Crystal & Space group & Case & Method & Remark & Result & measured \\
\hline
YMoN2 & C2/m & - & DFT (r2SCAN) & - & formation energy -1.14 eV per atom & - \\
Si3 Ti2 & Pmmn & - & DFT (r2SCAN) & - & total magnetic moment per atom 0.00 μB/atom & - \\
La2 O7 Ti2 & Cmc2$_1$ & - & DFT (r2SCAN) & - & formation energy -3.65 eV per atom & - \\
MnGa & P21 & - & DFT (r2SCAN) & - & shear modulus 28 GPa; Young's modulus 75 GPa & - \\
As1 Er1 Pt1 & P6$_3$/mmc & - & DFT (r2SCAN) & - & volume per atom 19.6 A^3/atom & - \\
B1 Sc5 Se4 & I4/m & - & DFT (r2SCAN) & - & ρ 4.70 g/cm³; energy above the convex hull of competing phases 27 meV per atom; E$_{coh}$ 5.27 eV per atom; total DOS at the Fermi energy 0.37 per eV per atom & - \\
(211) Cu1 Er1 Pt2 surface & P4/mmm & - & DFT (r2SCAN) & - & workfunction 3.96 eV & - \\
O18 Ti11 & P1 & - & r2SCAN+rVV10 & - & formation energy -3.25 eV per atom & - \\
(010) As1 Cu3 S1 Se3 surface & Cm & - & DFT (r2SCAN) & - & adsorption energy of intact CH$_4$ (r²SCAN) -0.07 eV & - \\
Sb1 Se6 Te2 & C2/m & - & r2SCAN+rVV10 & - & ρ 5.72 g/cm³; energy above the convex hull of competing phases 35 meV per atom; E$_{coh}$ 2.71 eV per atom; total DOS at the Fermi energy 0.29 per eV per atom & - \\
(10-10) Au1 Sb3 Zr5 surface & P6$_3$/mcm & - & RPBE & - & RPBE-calculated hydrogen adsorption energy ΔE_H* -1.02 eV & - \\
double perovskite Ca$_2$AlTaO$_6$ & - & ion: Mn2+, site: Ca & r2SCAN+U, scaled to measurement & relaxed in a mixed state, so perhaps too high & photoluminescence (PL) emission energy of divalent manganese from r2SCAN with a Hubbard U correction 2.597 eV & - \\
Cr1 Na4 O5 & I4 & - & r2SCAN+U & - & shear modulus 33 GPa; Young's modulus 82 GPa & - \\
Cd4MnTeSe4 & I-4 & (210) surface & r2SCAN+rVV10 & - & electron affinity χ from a semilocal functional 4.67 eV; E$_{vac}$ − E$_{VBM}$ (semilocal DFT) 5.57 eV & - \\
Cd32 I1 Se16 Te16 & I-42m & spin polarisation off & r2SCAN+rVV10 & - & ρ 5.68 g/cm³; E$_{coh}$ 2.51 eV per atom; total DOS at the Fermi energy 0.172 per eV per atom & - \\
In15 La1 Se16 Te8 & P1 & spin polarisation off & HSEsol & - & volume per atom 34.5 A^3/atom & - \\
(010) Ga2 Lu1 Ni1 surface & Cmcm & - & RPBE & on (010) & activation barrier E$_a$ for dissociating gaseous CO$_2$ on the surface, calculated with the RPBE functional 0.00 eV & - \\
B4 Cr1 Y1 & Pbam & - & DFT (r2SCAN) & - & formation energy -0.70 eV per atom & - \\
wurtz-kesterite Li$_2$ZnSnS$_4$ & - & - & DFT (r2SCAN) & - & hydrogenic donor ionization energy E$_D$ 127.3 meV; donor Bohr radius 7.8 angstrom; total (electronic + ionic) dielectric constant ε$_0$ for screening of a point charge 7.4 & - \\
(10-11) hexagonal NbB$_2$ surface & - & - & the study of adsorption in BEEF-vdW (on RPBE's structures) & - & σ$_{BEEF}$-vdW(ΔE$_{ads}$(H)) 0.07 eV & - \\
Mo3 O12 Y2 & C2/c & - & DFT (r2SCAN) & - & calculated VBM–CBM gap 3.58 eV & Mo3 O12 Y2 (phase not stated): optical gap = 4.1 eV (undoped, sol-gel sample, absorbs water, optical absorption) \\
(01-18) C4 Nb1 Zr3 surface & R-3m & - & r2SCAN+rVV10 & - & surface formation energy 1.86 J/m2 & - \\
Ca3WO6 & R-3 & ion: O, by: vacancy, directions: 1 & a search for hops corrected in HSE06 (with a learned potential, which alone relaxed some or all structures) & here with no correction for the supercell's size & O vacancy migration barrier along the lowest-energy path (HSE06) 1.64 eV & - \\
Dy1 H1 I2 & P6$_3$/mmc & - & the study of doping limits (r2SCAN+rVV10, against HSE06's band edges) & - & n-type dopability limit below the conduction-band minimum (CBM) 0.03 eV; p-type doping limit above the VBM 1.71 eV & - \\